[RPBE//r2SCAN+rVV10] amorphous SiO2 with 4.1 OH per nm², etch step (*O)3SiF + ClF3(g) → (*O)2SiF2 + *OClF2 (ClF3 breaking the Si-O back bond), at the Si that starts bonded to F at 1.59, O at 1.60, O at 1.61 and O at 1.63 Å, whose 1.63 Å bond breaks, 1.45 nm² cell (remark: r2SCAN+rVV10 missed its lab check on barriers; a lower path may exist; one patch of a glass that a learned potential made; one site of one small amorphous model; the reference surface relaxed to a lower form; the surface is metastable, as it has a lower form): forward barrier from the adsorbed state = 0.93 eV, transition-state energy minus the sum of the isolated reactant energies = 1.26 eV, reverse barrier height = 1.92 eV, overall activation energy (maximum energy increase from any state to any subsequent state) = 1.26 eV
[RPBE//r2SCAN+rVV10] otherwise H-passivated Si(001)-2×1 surface with rebonded SB steps, reaction SiH2Cl* + H* → SiH2* + HCl(g) (elimination from an adsorbed fragment; the group's Cl leaves with the other site's H, and its Si atom bonds to that site) at two neighbouring rebonded atoms at a step's foot (Si-SiH2Cl and Si-H), A = 4.73 nm² per surface cell (remark: not checked against measurements): activation barrier = 2.97 eV, ΔE‡_rev (adsorbed products) = 1.21 eV